Calculated properties

With r²SCAN, we obtain for SrLa2C6 (space group P21) a lattice thermal conductivity in its best direction at 300 K by the Boltzmann equation in r2SCAN of 3.36 W/(m K).
Calculations on AuAsTe (space group C2/c, #15) (temperature: 300) with r2SCAN+rVV10 yield a lattice thermal conductivity in its best direction at 300 K by the Boltzmann equation in r2SCAN of 5.06 W/(m K), a mean lattice thermal conductivity with one isotope of each element at 300 K by the Boltzmann equation in r2SCAN of 3.79 W/(m K), a share of the heat-carrying phonons' scattering that is by four-phonon collisions at 300 K by the Boltzmann equation in r2SCAN of 8.4 %, a free path beyond which half of the heat is carried at 300 K by the Boltzmann equation in r2SCAN of 45.2 nm, a lattice thermal conductivity along a at 300 K by the Boltzmann equation in r2SCAN of 4.58 W/(m K) and a lattice thermal conductivity along b at 300 K by the Boltzmann equation in r2SCAN of 1.95 W/(m K).